Within SevenNet-0 (machine-learned potential), BiNiSe (space group Pmn2_1) is found to have a bulk modulus B0 of 81 GPa.